[HSE06] Zn2InAsTe2 (P3m1): calculated E_gap = 1.2 eV
[r²SCAN+rVV10] monazite-type lanthanum arsenate: effective mass of electrons = 0.56 m_e
[HSE06] Ni8MnRh15O32 (P1) (remark: the magnetic order is undecided): largest atomic magnetic moment = 3.35 μ_B, saturation magnetic polarisation Js = 0.08 T, magnetic energy difference ΔE = E_other − EFM (lowest-energy other order) = -10 meV per magnetic atom
[r2SCAN] LaIr3Ga2 (P6/mmm): total magnetic moment per atom = 0.0 Bohr magnetons per atom
[HSE06] MgNi4O8 (R-3m): calculated E_gap = 1.9 eV
[HSE06] chalcopyrite copper indium telluride, neutral vacant Te site (VTe), Te-rich: energy of formation = 2.2 eV
[r²SCAN+U+rVV10] pyrochlore Lu2V2O7 (Fd-3m): formation energy from the elements = -3.2 eV/atom
[the Bethe-Salpeter equation (on r²SCAN's bands)] monoclinic indium niobate: BSE binding energy of the lowest singlet exciton = 0.758 eV, splitting between the lowest singlet and the lowest bright exciton = 97 meV, offset above S1 of the lowest singlet exciton that is not optically dark = 97 meV, total oscillator strength density of the lowest-lying bright exciton = 0.80 per nm³, first bright exciton's oscillator strength in its most strongly absorbed polarisation = 2.4 per nm³, singlet–triplet exchange splitting of the lowest exciton = 113.7 meV
[a search for surface states (r²SCAN)] ZnHfN2 (P3m1): calculated Eg(surface, semilocal) = 2.42 eV
[r2SCAN] CdRh2O4 (Fd-3m), (100) surface (remark: may be polar): surface energy = 1.7 J/m^2
[r2SCAN] thallium tetracyanoborate (TlBC4N4) (I41/a), (001) surface plane: surface energy = 0.1 J/m^2
[r2SCAN] ZrRh3Zn2 (P-3m1): total magnetic moment per atom = 0.0 Bohr magnetons per atom
[r2SCAN] YPd2Ge (Pnma), (100) surface plane: surface energy = 1.4 J/m^2
[r2SCAN] MoNi5 (C2/m), elements: metals: lowest E_f (antisite pair) = 0.38 eV
[r2SCAN] CaPt3P (P4/nmm), (201) surface plane: surface energy = 1.0 J/m^2
[r²SCANh] Lu16O16TeSe7 (C2/m): calculated E_gap = 2.8 eV